| Compound | Symmetry | Theory | Remark | Longitudinal acoustic velocity (polycrystalline average) [km s⁻¹] | S-wave velocity of the polycrystalline material [km s⁻¹] | Debye temperature derived from elastic moduli [K] |
|---|---|---|---|---|---|---|
| Al₅GaPAs₂Sb₃ | Cm, no. 8 | MACE-MPA-0 (machine-learned potential) | - | 5.014 | 2.709 | 304.5 |
| Nb₂Pt₂S₆TeSe | Cm, no. 8 | rVV10 | - | 3.590 | 2.034 | 243.7 |
| Ti₂PtSiGe | Pmc2₁, no. 26 | PBEsol | - | 5.830 | 3.264 | 439.0 |
| rock-salt BaPo | - | PET-MAD-S 1.6 (machine-learned potential) | - | 2.862 | 1.608 | 149.0 |
| MnPd₅ | C2/m, no. 12 | r²SCAN | not the ground state | 4.748 | 2.295 | 311.9 |
| TaNbPd₁₂Zn₂ | I4/mmm, no. 139 | PBEsol | - | 5.098 | 2.611 | 356.2 |
| GaAl3As2SbP | Pm | PBEsol | - | 5.493 | 3.105 | 358.3 |
| B₅P₂AsSb₂ | Imm2, no. 44 | PBEsol | - | 7.535 | 4.774 | 644.6 |